{"compound": "tetragonal SiO₂", "space_group": "P4₂/mnm", "system": "(001) surface plane, rutile-type structure, 16.0 Å slab, with a stepped cut in a cell of 5.92 × 5.92 Å, for the Si atom 1.50 Å below the outermost atom", "method": "r²SCAN", "remark": "may depend on the slab's thickness", "Bader charge [e]": 3.22, "shortest Si-O distance [Å]": 1.606}